Simulation summary

ωB97X-D3(BJ) run on reactant complex of the gas-phase reaction Si(CH3)2(N(CH3)2)2 + HOSiH2OSiH2OH → Si(CH3)2(N(CH3)2)(OSiH2OSiH2OH) + HN(CH3)2, singlet; second reactant: a molecular model of a pair of neighbouring silanols; surface modeled: silica finished: length of the Si–N bond that is cleaved in the reaction = 1.75 Å, MBO of the Si–N bond that breaks in the reaction = 0.97, length of the H–O bond that is cleaved in the reaction = 0.99 Å, MBO of the H–O bond that breaks in the reaction = 0.86, Si-O internuclear distance for the bond formed in going from reactants to products = 3.84 Å, MBO(Si–O) for the bond formed during the reaction = 0.00
B3LYP-D4/C-PCM run on aqueous Si(NH2)2-NH in the ring Si(NH2)2NH(SiH2NH), prior to attack on the bond marked by the dash finished: Si(central)–N(leaving) bond length = 1.746 Å
B3LYP-D4/C-PCM run on second TS in the aqueous Si-N bond-breaking reaction between HF and the Si(CH₃)(NH₂)₂-NHSiH₃ cluster model of SiCN, 3 further explicit waters, etchant at 1 mol/L, associative path; at this point: 2 H transfers finished: Si(central)–N(leaving) bond length = 1.751 Å, magnitude of the imaginary wavenumber = 591 cm-1
B3LYP-D4/C-PCM run on second transition state in the aqueous cleavage of the Si-N bond of Si(OH)3-NH2 (a cluster model of silicon nitride) by acid hydrolysis with H3O⁺, no further explicit waters, etchant at 1 mol/L, associative path; at this point: Si-N breaks and H transfer finished: Si(central)–N(leaving) bond length = 2.931 Å, magnitude of the imaginary wavenumber = 193 cm-1
B3LYP-D4/C-PCM run on first intermediate in the aqueous cleavage of the Si-N bond of Si(NH2)3-NHSiH3 (a cluster model of silicon nitride) by HF with acetic acid, 3 further explicit waters, etchant at 1 mol/L, its parts already together, associative path; at this point: adduct finished: Si(central)–N(leaving) bond length = 1.760 Å, Si–F distance to the incoming group = 1.751 Å, angle between the newly formed bond and the leaving-group bond = 90 degrees
B3LYP-D4/C-PCM run on fourth intermediate in the aqueous cleavage of the Si-N bond of Si(NH2)F2-NHSiH3 (a cluster model of silicon nitride) by F⁻, 3 further explicit waters, etchant at 1 mol/L, associative path; at this point: adduct finished: Si(central)–N(leaving) bond length = 1.828 Å, Si–O distance to the incoming group = 1.756 Å, angle between the newly formed bond and the leaving-group bond = 91 degrees
B3LYP-D4/C-PCM run on first transition state in the aqueous cleavage of the Si-N bond of SiCl(OH)2-NHSiH3 (a cluster model of nitride with leftover Cl) by water (helped by H3PO4), 3 further explicit waters, etchant at 1 mol/L, associative path; at this point: Si-O forms finished: Si(central)–N(leaving) bond length = 1.733 Å, magnitude of the imaginary wavenumber = 128 cm-1, forming Si–O bond distance = 2.312 Å, bond angle between the attacking and departing groups = 80 degrees
B3LYP-D4/C-PCM run on the second transition state in the aqueous cleavage of the Si-N bond of Si(NH2)2F-NHSiH3 (a cluster model of silicon nitride) by water (helped by H2PO4⁻), 3 further explicit waters, etchant at 1 mol/L, associative path; at this point: H transfer finished: Si(central)–N(leaving) bond length = 1.724 Å, magnitude of the imaginary wavenumber = 717 cm-1
B3LYP-D4/C-PCM run on the second transition state in the aqueous cleavage of the Si-N bond of Si(NH2)F2-NHSiH3 (a cluster model of silicon nitride) by F⁻, 3 further explicit waters, etchant at 1 mol/L, associative path; at this point: 2 H transfers finished: Si(central)–N(leaving) bond length = 1.728 Å, magnitude of the imaginary wavenumber = 656 cm-1
B3LYP-D4/C-PCM run on third transition state in the aqueous cleavage of the Si-N bond of Si(OH)3-NH2 (a cluster model of silicon nitride) by OH⁻ with N(CH3)4⁺, 3 further explicit waters, etchant at 1 mol/L, its parts already together, associative path; at this point: H transfer finished: Si(central)–N(leaving) bond length = 2.041 Å, magnitude of the imaginary wavenumber = 829 cm-1
B3LYP-D4/C-PCM run on the fourth transition state in the aqueous cleavage of the Si-N bond of Si(NH2)3-NHCH3 (a cluster model of SiCN) by HF with H3O⁺, 3 further explicit waters, etchant at 1 mol/L, its parts already together, associative path; at this point: Si-F forms finished: Si(central)–N(leaving) bond length = 1.889 Å, magnitude of the imaginary wavenumber = 162 cm-1, forming Si–F bond distance = 2.429 Å, bond angle between the attacking and departing groups = 167 degrees
B3LYP-D4/C-PCM run on the second transition state in the aqueous cleavage of the Si-N bond of Si(OH)2-NH in the ring Si(OH)2NH(SiH2NH)2 (a cluster model of silicon nitride) by HF, 3 further explicit waters, etchant at 1 mol/L, associative path; at this point: Si-N breaks finished: Si(central)–N(leaving) bond length = 2.453 Å, magnitude of the imaginary wavenumber = 167 cm-1
B3LYP-D4/C-PCM run on the sixth intermediate in the aqueous cleavage of the Si-N bond of Si(NH2)3-NHSi(OH)3 (a cluster model of silicon nitride) by water (helped by H3PO4), 3 further explicit waters, etchant at 1 mol/L, associative path; at this point: adduct finished: Si(central)–N(leaving) bond length = 1.711 Å, Si–O distance to the incoming group = 1.658 Å, angle between the newly formed bond and the leaving-group bond = 128 degrees
B3LYP-D4/C-PCM run on fifth transition state in the aqueous cleavage of the Si-N bond of Si(NH2)2(OH)-NHSiH3 (a cluster model of silicon nitride) by F⁻ with NH4⁺, 3 further explicit waters, etchant at 1 mol/L, its parts already together, associative path; at this point: Si-N breaks finished: Si(central)–N(leaving) bond length = 2.459 Å, magnitude of the imaginary wavenumber = 161 cm-1
B3LYP-D4/C-PCM run on second intermediate in the aqueous cleavage of the Si-N bond of Si(NH2)F2-N(SiH3)2 (a cluster model of silicon nitride) by HF with H3O⁺, 3 further explicit waters, etchant at 1 mol/L, its parts already together, associative path; at this point: adduct finished: Si(central)–N(leaving) bond length = 1.786 Å, Si–O distance to the incoming group = 1.965 Å, angle between the newly formed bond and the leaving-group bond = 177 degrees
B3LYP-D4/C-PCM run on third transition state in the aqueous cleavage of the Si-N bond of Si(OSiH3)(NH2)2-NHSiH3 (a cluster model of silicon oxynitride) by HF with H3O⁺, 3 further explicit waters, etchant at 1 mol/L, its parts already together, associative path; at this point: Si-O forms finished: Si(central)–N(leaving) bond length = 1.713 Å, magnitude of the imaginary wavenumber = 60 cm-1, forming Si–O bond distance = 3.182 Å, bond angle between the attacking and departing groups = 178 degrees